{"formula": "low-density a-InGaZnO₄ model with ρ = 5.53 g·cm⁻³", "case": "O atom (bonded to 2 In and 1 Ga; 3.04 Å from the defect) at interstitial H (charge -1; as H on metal; nearest metals Zn at 1.6 Å, Zn at 1.7 Å, In at 3.2 Å, In at 3.4 Å and Zn at 3.4 Å)", "xc": "HSE06 on r2SCAN geometries", "remark": "such values missed their lab check; a learned potential made the glass; usually not the lowest form at this charge", "¹⁷O quadrupole coupling constant (C_Q) [MHz]": 5.44}